DFT results

Calculations on the (10-10) face of hexagonal PrVGe₃ (P6₃/mmc) (terminated by Ge over Pr) with DFT-r2SCAN yield a surface energy γ of 1.15 J m-2.
With DFT-HSE06, we obtain for the zirconium–vacancy pair moving on the gallium sublattice in wurtzite GaN (P6₃mc) (q=-2) a three-dimensional migration energy of 2.65 eV and an energy at the top of the highest solute-atom jump of 0.70 eV.
Calculations on the (001) face of orthorhombic Sr₂WO₅ (Pnma) (terminated by Sr over O) with DFT-r2SCAN yield a half the trace of the surface stress tensor (tensile positive) of 0.6 N/m.
Calculations on a neutral phosphorus vacancy defect in orthorhombic Sr₃In₂P₄ (Pnnm) (at (0.24, 0.57, 0), Wyckoff 4g, in the P-rich regime) with r2SCAN+rVV10 yield an E_f of 2.21 eV.